First-principles data

## Re₃S₄Br (space group P2₁/c, no. 14)
r2SCAN results
average Re Bader charge: 0.99 e
average S Bader charge: -0.63 e
average Br Bader charge: -0.45 e

## Y₃PdZn₃Ge₂ (space group P-62m, no. 189)
r2SCAN results
average Y Bader charge: 1.64 e
average Pd Bader charge: -1.36 e
average Zn Bader charge: -0.11 e
average Ge Bader charge: -1.62 e